{"formula": "substrate-free Hf0.5Zr0.5O2 film 6 cation layers thick, cut parallel to the (101) plane of the tetragonal P42/nmc crystal", "case": "indexed on a 3.6 × 3.6 × 5.2 Å cell, Hf and Zr in alternate planes, bare, doped with 1 La for Hf and 1 F for O per 45 Å² cell, dopants in the outermost cation layer", "xc": "r2SCAN+rVV10", "remark": "not checked against measurements; the doped film is only metastable", "mean change on doping in the bond vectors of cation layer 1 (counted from the face near the dopants) [Å]": 0.38, "mean change on doping in the bond vectors of cation layer 2 (counted from the face near the dopants) [Å]": 0.12, "mean change on doping in the bond vectors of cation layer 3 (counted from the face near the dopants) [Å]": 0.05, "mean change on doping in the bond vectors of cation layer 4 (counted from the face near the dopants) [Å]": 0.02, "mean change on doping in the bond vectors of cation layer 5 (counted from the face near the dopants) [Å]": 0.01, "mean change on doping in the bond vectors of cation layer 6 (counted from the face near the dopants) [Å]": 0.01}
{"formula": "V_O+F near the SiO2/Si0.5Ge0.5(001) interface, with the Si0.5Ge0.5 strained to Si", "case": "0.3 angstroms inside the Si0.5Ge0.5 from interface 1", "xc": "HSE06", "remark": "one site in one model; this method missed its lab check", "isotropic Si-29 hyperfine coupling of the atom with the most spin (charge state 0) [MHz]": -398.6}
{"formula": "chlorine loss from adsorbed Si2Cl6 (Si2Cl6* → SiCl2SiCl3* + Cl*) on the Si-terminated C54-TiSi2(111) slab carrying 1.7 preadsorbed C6H6/nm²", "case": "periodic surface cell of 1.82 square nanometres", "xc": "r2SCAN+rVV10//rev-vdW-DF2", "remark": "the same calculation in rev-vdW-DF2 missed its lab check on clean surfaces' barriers", "activation barrier from the adsorbed reactant [eV]": 0.41, "energy of the transition state relative to the gas-phase reactant [eV]": -0.26}
{"formula": "borosilicate glass with 4 B per 15 Si and one extra La atom", "case": "mean over the most stable site of each cell", "xc": "DD-PBE0 on r2SCAN geometries", "remark": "not checked against measurements; the glass is a bond-switching model; charge or spin leaves the guest in some cells", "transition level above valence band (+1/0) [eV]": 7.67}
{"formula": "monoclinic HfO2", "sg": "P21/c", "case": "La on Hf's site next to Sn on Hf's site, charge -1", "xc": "r2SCAN", "remark": "such values missed their lab check", "initial-state O 1s binding-energy shift from the perfect crystal (one atom 0.9 Å from the defect's centre) [eV]": -0.33, "initial-state O 1s binding-energy shift from the perfect crystal (one atom 2.2 Å from the defect's centre) [eV]": -0.01, "initial-state O 1s binding-energy shift from the perfect crystal (one atom 2.3 Å from the defect's centre) [eV]": 0.04, "initial-state O 1s binding-energy shift from the perfect crystal (one atom 2.6 Å from the defect's centre) [eV]": -0.36, "initial-state O 1s binding-energy shift from the perfect crystal (one atom 3.1 Å from the defect's centre, the lower in value of 2 sorts there) [eV]": -0.31, "initial-state O 1s binding-energy shift from the perfect crystal (one atom 3.1 Å from the defect's centre, the higher in value of 2 sorts there) [eV]": -0.03}
{"formula": "interstitial H near the interface of ZrO2/SiO2 on Si(001)", "case": "1.0 Å into the amorphous ZrO2 from interface 3, the second interface of SiO2 with ZrO2, bonded to 1 O at charge +1, bonded to 2 Zr at charge -1, Fermi level at the VBM of Si, against H2 molecules", "xc": "HISS", "remark": "one site in one model; not converged with the cell's size; its depth differs with its charge; not checked against measurements", "formation energy (charge -1) [eV]": 1.01}
{"formula": "β-phase Si3N4(0001) with 6.0 OH and 6.0 NH per nm² and 5.3 HF per nm² adsorbed on it", "case": "in-plane supercell area: 1.50 nm2", "xc": "r2SCAN+rVV10", "remark": "a rebuilt layer, which a real surface needn't reach; the starting surface has a lower form", "shift of the vacuum level from the unmodified surface (against the potential deep in the slab) [eV]": -1.10}
{"formula": "8-formula-unit SrZrO3 perovskite supercell with 4 Hf substituted for Zr", "case": "one special quasirandom structure relaxed to zero stress, space group P-1, pseudocubic a ≤ b ≤ c", "xc": "r2SCAN+rVV10", "remark": "this method missed its lab check", "soft-mode frequency along a [cm-1]": 135, "soft-mode frequency along b [cm-1]": 143, "soft-mode frequency along c [cm-1]": 214, "soft-mode share of the ionic permittivity along a": 0.14, "soft-mode share of the ionic permittivity along b": 0.12, "soft-mode share of the ionic permittivity along c": 0.18}
{"formula": "monoclinic Al7BN8", "sg": "Cm, #8", "case": "substitutional W on the B site (W_B), ordered structure, atoms exchanged with the bulk elements", "xc": "HSE06", "remark": "not converged with the cell's size; a hybrid suits this metal reservoir poorly; not checked against measurements", "formation energy with Fermi level at valence band top (charge -3) [eV]": 17.31}
{"formula": "decomposition of surface-bound OC(O)CHC(O)O to surface-bound OC(O)CHCO and oxygen adatom on Pt(111)", "xc": "r2SCAN+rVV10//rev-vdW-DF2", "remark": "not checked against measurements", "reaction energy (each species adsorbed separately) [eV]": 0.04}
{"formula": "gas-phase dissociation SiMe2(NMe2)⁺ → SiMe2 + NMe2⁺ (rearranged)", "xc": "ωB97M-V//ωB97X-D3(BJ)", "remark": "not checked against measurements", "dissociation energy at 0 K [eV]": 3.22}
{"formula": "rock-salt MgO", "case": "pair made of substitutional Ga on the Mg site and a H interstitial (Ga_Mg–H_i), defect charge of 0", "xc": "r2SCAN", "Bader charge of O (mean over 3 atoms 2.2 Å from the defect's centre) [e]": -1.63, "Bader charge of O (mean over 3 atoms 2.4 Å from the defect's centre) [e]": -1.57, "Bader charge of Mg (mean over 3 atoms 2.6 Å from the defect's centre) [e]": 1.68, "Bader charge of Mg (one atom 3.0 Å from the defect's centre) [e]": 1.67, "Bader charge of O (one atom 3.1 Å from the defect's centre) [e]": -1.67, "Bader charge of Mg (mean over 3 atoms 3.4 Å from the defect's centre) [e]": 1.67}
{"formula": "a bilayer of GaSe-type Ga2SSe (S-Ga-Ga-Se from the bottom) in AbbA BaaB stacking", "case": "sites lettered from the bottom, anions in capitals", "xc": "optB86b-vdW", "remark": "not checked against measurements; sensitive to the choice of valence shells", "interlayer spacing between the facing atomic planes [Å]": 3.206}
{"formula": "monoclinic Ga2O3", "case": "pair made of substitutional Be on the Ga site and substitutional Fe on the Ga site (Be_Ga–Fe_Ga), charge -1, spin 5/2, on the Ga site with 4 O at a mean 1.84 Å and the Ga site with 6 O at a mean 2.00 Å, about C1 symmetry, nucleus: O with 2 Ga at 1.83 Å and 1 Fe at 1.97 Å, 1.97 Å from the atom with the most spin", "xc": "r2SCAN on HSE06 geometries", "quadrupole coupling eQVzz/h of ¹⁷O [MHz]": 5.78, "net spin on the atom (in its Voronoi cell) [electrons]": 0.116}
{"formula": "extra scandium atom in sp² amorphous BN", "case": "mean over the most stable site of each cell", "xc": "r2SCAN+rVV10 on r2SCAN geometries", "remark": "not checked against measurements; the glass is a bond-switching model; the guest binds to a flaw of the glass in some cells; an electronic state is unsure; charge or spin leaves the guest in some cells; inside a band", "transition level above valence band (+2/+1) [eV]": -0.02}
{"formula": "dimerized silicon (100)-(2×1) with one Si–H bond per dimer atom", "case": "reaction Si-H* + Si(OEt)4 → Si-OEt* + SiH(OEt)3 (ligand's swap with surface hydrogen), computational cell spanning 1.18 nm^2", "xc": "r2SCAN+rVV10", "Si-O distance at the transition state (a bond that the reaction forms) [Å]": 1.77, "Si-H distance at the transition state (a bond that the reaction forms) [Å]": 1.59, "Si-H distance at the transition state (a bond that the reaction breaks) [Å]": 2.12, "Si-O distance at the transition state (a bond that the reaction breaks) [Å]": 1.87}
{"formula": "gas-phase abstraction Rh(EtCp)(cod) + OH → Rh(cyclo[C(CH2CH2)CHCHCHCH])(cod) + H2O", "case": "cod: 1,5-cyclooctadiene", "xc": "ωB97M-V//ωB97X-D3(BJ)", "Eckart tunneling factor at the highest transition state (100 °C)": 1.3, "Eckart tunneling factor at the highest transition state (200 °C)": 1.2, "Eckart tunneling factor at the highest transition state (300 °C)": 1.1, "Eckart tunneling factor at the highest transition state (400 °C)": 1.1}
{"formula": "gas-phase oxidative addition RhCp(CO) + HF → RhHCpF(CO)", "xc": "ωB97X-D3(BJ)", "reaction entropy at 298 K and 1 bar [J/(mol K)]": -145.1, "zero-point contribution to the reaction enthalpy [kJ/mol]": 7.9}
{"formula": "CoAl", "sg": "Pm-3m", "case": "randomly placed Al vacancies, 2.8 per 100 lattice sites, or 6% of the Al sites, begun with parallel moments, atoms at rest, averaged over directions", "xc": "LDA + Kubo-Greenwood on PBEsol geometries", "remark": "the extrapolation to zero broadening is over 20% unsure", "residual resistivity of one spin channel alone (spin parallel to the starting moments) [μΩ cm]": 56, "residual resistivity of one spin channel alone (spin antiparallel to the starting moments) [μΩ cm]": 58}
{"formula": "C at the Σ3 (111)[1-10] symmetric tilt grain boundary in bcc Ta", "case": "most stable site, one solute atom per 0.76 nm²", "xc": "r2SCAN", "shortest C-Ta distance from the solute [Å]": 2.12, "Voronoi volume of the C solute [Å³]": 10.5}
{"formula": "α-cristobalite SiO2(101) with 4.9 Si-CH3 per nm²", "case": "etch step (*O)3Si(CH3) + HF(g) + HF(g) → (*O)3SiF + CH4(g) + HF(g) (HF replacing CH3, with a second HF as the proton's relay), 1.63 nm² cell", "xc": "HSE06-D3(BJ)//r2SCAN+rVV10 with a ωB97M-V cluster correction", "remark": "not checked against measurements", "co-adsorption energy of both molecules before reaction (negative if bound) [eV]": -0.82, "reaction energy (from the separated reactants to the separated products) [eV]": -1.57, "reaction energy (from the separated reactants to the adsorbed products, before desorption) [eV]": -1.95, "desorption energy of both gaseous products [eV]": 0.38}
{"formula": "pyridine adsorbed on AlN(10-10), with one F on each top Al and one H on each top N", "case": "undissociated, 1.08 molecules/nm²", "xc": "ωB97M-V//r2SCAN+rVV10", "remark": "not checked against measurements", "adsorption energy (negative if bound) [eV]": -0.67}
{"formula": "In-Ga-O in the amorphous phase (In:Ga at. ratio 1:2)", "case": "O atom (bonded to 1 In and 2 Ga; 2.92 Å from the defect) at an O vacancy (charge +2; the missing O was bonded to 2 In and 2 Ga; nearest metals Ga at 2.3 Å, In at 2.4 Å, Ga at 2.4 Å, In at 2.4 Å and Ga at 3.3 Å)", "xc": "r2SCAN", "remark": "such values missed their lab check; a learned potential made the glass", "quadrupole coupling C_Q of ¹⁷O [MHz]": 5.36, "field-gradient asymmetry η": 0.44}
{"formula": "zinc-blende ZnS(110) with one H2S per outermost Zn, two thirds intact and one third as SH + H", "case": "surface S atom (bonded to H and Zn, and to Al of the adsorbate; donating an H bond to S; level with the adsorbate-free surface's top heavy atom; one of 2 alike) beside the adsorbed product of the step S-H* + AlMe3 → S-AlMe2* + CH4, adsorption density 0.82 nm⁻²", "xc": "r2SCAN+rVV10", "remark": "the surface is metastable, as it has a lower form; the product may have lower forms", "bond length S-H [Å]": 1.35, "bond length S-Zn [Å]": 2.33, "bond length S-Al (to the adsorbate) [Å]": 2.36, "hydrogen-bond length from H to its acceptor (donated to S) [Å]": 2.49}
{"formula": "Ru(0001), with a quarter layer of O in hcp hollows (2×2)", "case": "C atom (bonded to H and 2 C; one of 9 alike) of intact adsorbed Mo(C6H6)2, coverage 0.99 per nm²", "xc": "r2SCAN on r2SCAN+rVV10 geometries", "remark": "partly dissociated, with a bond stretched by over 18%; at best metastable, as a reacted form is lower; a bond of the surface opens", "Bader charge of C (ground state) [e]": 0.01, "Bader charge of C (with the core hole, counting its charge) [e]": -1.27, "adsorbate's gain of Bader electrons with the core hole (which overstates the charge transfer)": 0.87, "range of the initial-state C 1s shifts over the like atoms (highest less lowest) [eV]": 0.37}
{"formula": "gaseous Rh(C2H4)2", "case": "name: bis(ethylene)rhodium", "xc": "binary-encounter-Bethe (BEB) theory on G0W0 levels//ωB97X-D3(BJ)", "remark": "not checked against measurements", "total electron-impact ionization cross section at 8 eV [Å²]": 0.296, "total electron-impact ionization cross section at 10 eV [Å²]": 1.50, "total electron-impact ionization cross section at 12 eV [Å²]": 3.02, "total electron-impact ionization cross section at 15 eV [Å²]": 5.54, "total electron-impact ionization cross section at 20 eV [Å²]": 9.79, "total electron-impact ionization cross section at 30 eV [Å²]": 15.5}
{"formula": "MoP", "sg": "P-6m2", "case": "free-standing 3.02 nm thick (0001) film, 19 atomic layers, both faces Mo-terminated, with 5.5 F atoms/nm² adsorbed in an ordered layer on the top face, 300 K, current along [1-100]", "xc": "PBEsol on rescaled r2SCAN geometries", "remark": "not checked against measurements", "ballistic conductance per width [G₀/nm]": 23.1, "ballistic conductance per cross-sectional area [×10¹⁵ S/m²]": 0.597, "ratio to the bulk's ballistic conductance per area": 0.964, "ratio to the bulk's conductivity (at the same constant relaxation time)": 0.618, "ratio to the clean film's ballistic conductance (along the same crystal direction)": 0.951}
{"formula": "rhombohedral ZnInGaO4", "sg": "R3m, #160", "case": "substitutional Co on the In site (Co_In), modeled as ordered, uncharged defect", "xc": "PBEsol (partly with r2SCAN force constants) + T-matrix", "remark": "not checked against measurements; the real, disordered material conducts heat much less well", "lowest resonant phonon-scattering frequency (sharp or broad, from the scattering phase shifts) [THz]": 4.0}
{"formula": "the reactant complex of the gas-phase protolysis WCl5 + PH3 → W(PH2)Cl4 + HCl", "case": "doublet", "xc": "PW6B95-D3(BJ)//ωB97X-D3(BJ)", "remark": "not checked against measurements; strong spin-orbit coupling is left out", "enthalpy at 298 K relative to the separated reactants [kJ/mol]": -71.6}
{"formula": "tetragonal (P42/nmc) Hf0.5Zr0.5O2 with Sr on 3.12% of the cation sites and Ta on 6.25% of the cation sites", "case": "stress-free, one quasi-random Zr15Hf14Ta2SrO64 cell", "xc": "LDA", "remark": "the same calculation in r2SCAN+rVV10 missed its lab check; the tetragonal cell is distorted, and is tetragonal only on average", "energy relative to the polar Pca21 phase [meV per formula unit]": 26.3}
{"formula": "HfO2/SiO2 on Si(110)", "case": "Hf atom (bonded to 5 O at 1.97 to 2.16 Å; 2.1 Å from the defect's centre; 3.2 Å into the amorphous HfO2 from the SiO2/HfO2 interface nearest the channel's upper face) at an O vacancy (charge 0; 2.9 Å into the amorphous HfO2 from the SiO2/HfO2 interface nearest the channel's upper face) in a stack", "xc": "HSE06 ΔSCF", "remark": "atoms' shifts narrowly missed their lab check; one small model of the interface; without the defect, a final state kept from drawing electrons into an empty level; a final state kept from drawing electrons into an empty level; the frozen core made Hf's shifts 21% too large in test molecules", "core-level Hf 4f binding-energy shift (relative to the same atom without the defect) [eV]": -0.54}
{"formula": "a-GeSe2", "case": "reaction Ge-Se + HBr → Ge-Br + H-Se of one molecule with one Ge-Se bond, breaking one 2.39 Å bond, chosen for its low saddle-point energy, between an attacked Ge with 4 Se ligands and a leaving Se linking 2 Ge at an angle of 103°", "xc": "r2SCAN on r2SCAN+rVV10 geometries", "remark": "barely checked against measurements; a learned potential made the glass; probably about 0.2 eV too low, to judge by coupled cluster on molecules; the highest of 3 saddles; a higher saddle may lie on the way", "activation barrier (from the molecule's lowest state beside the bond) [eV]": 0.51}